[DFT-r2SCAN] orthorhombic Ba-Mg compound BaMg3 [Cmcm, No. 63]: volume = 32.6 Å³/atom
[r2SCAN+U shifted to the HSE06 gap] tetragonal rubidium cerium cobalt oxide Rb2CeCoO4 [I-4, No. 82]: n⊥c (λ = 589 nm) = 1.99, c-axis refractive index at 589 nm = 1.94
[r2SCAN+rVV10] monoclinic Ba-Pd-Bi compound Ba3Pd4Bi2 [C2/m, No. 12]: second-order elastic constant C11 = 72.1 GPa, second-order elastic constant C12 = 32.1 GPa, second-order elastic constant C13 = 41.5 GPa, second-order elastic constant C22 = 108 GPa, second-order elastic constant C23 = 49.8 GPa, second-order elastic constant C33 = 82.9 GPa
[r2SCAN+rVV10] triclinic TlNpH2F8 [P-1, No. 2]: E_above_hull = 68 meV/atom, cohesive energy Ec = 4.27 eV atom⁻¹, mass density = 5.63 g/cm^3, SOC-corrected formation energy = -2.683 eV atom⁻¹
[r2SCAN+U+rVV10] monoclinic thallium copper mercury chloride TlCuHgCl5 [C2/c, No. 15]: E_above_hull = 77 meV/atom, mass density = 5.06 g/cm^3, SOC-corrected formation energy = -0.775 eV atom⁻¹
[r2SCAN+U shifted to the HSE06 gap] orthorhombic sodium vanadium chloride Na2VCl4 [Cmmm, No. 65]: n (E ∥ a, λ = 589 nm) = 1.64, refractive index along the b axis at 589 nm = 1.66, c-axis refractive index at 589 nm = 1.67
[DFT-r2SCAN] cubic yttrium platinum sulfide Y2Pt2S7 [Fd-3m, No. 227]: bulk modulus B = 109 GPa
[DFT-r2SCAN] tetragonal yttrium manganese germanide YMn4Ge6 [I-42m, No. 121]: Vzz at the Y nucleus = 6.99 ×10²¹ V/m², EFG asymmetry parameter η at the Y site = 0.12, Vzz at the Mn nucleus = -5.27 ×10²¹ V/m², EFG asymmetry parameter η at the Mn site = 0.36, magnitude of the Mn quadrupole coupling constant = 42.0 MHz, highest nuclear quadrupole resonance frequency of manganese = 12.3 MHz
[DFT-r2SCAN] tetragonal strontium titanium oxide SrTiO3 [P4mm, No. 99]: Ti 3d PDOS per atom integrated over occupied states = 2.0, band center ε_3d − E_VBM of occupied Ti states = -3.40 eV, O 2p PDOS per atom integrated over occupied states = 5.1, band center ε_2p − E_VBM of occupied O states = -2.32 eV
[r2SCAN+rVV10] orthorhombic La4Te3S [Cmmm, No. 65]: average interband ε₂ between 800 and 2500 nm = 24
[r2SCAN + spin-orbit coupling] triclinic ZnIBr2 [P1, No. 1]: spin splitting of the valence band = 5 meV, k-linear spin-splitting coefficient of the valence band = 0.09 eV Å, spin-orbit-induced spin splitting in the conduction band = 0.00 meV, CB spin-splitting coefficient α = 0.05 eV Å
[DFT-r2SCAN] tetragonal Ca-Ir-Pt-Ga compound Ca2IrPt3Ga4 [P-4m2, No. 115]: worst-axis ρ0λ = 24.9 ×10⁻¹⁶ Ω m²